DFT results

AgCaSrAs (F-43m, no. 216); DFT-PBEsol; Hill-averaged shear modulus GH 27.32 GPa; polycrystalline Young's modulus (Hill) 68.32 GPa; elastic stiffness constant C11 94.28 GPa; elastic stiffness constant C12 21.27 GPa; elastic stiffness constant C44 22.47 GPa; polycrystalline Poisson's ratio ν (Hill average) 0.250